{"compound": "adsorbed H2O on Me-amd-precovered (2.4 nm⁻²) Ru(10-15)", "system": "1.69 nm² cell, Me-amd: N,N'-dimethylacetamidinate", "method": "rev-vdW-DF2", "closest O(ads)–Ru(surf) contact [angstrom]": 2.35, "O-H bond length of the adsorbed species [angstrom]": 0.99}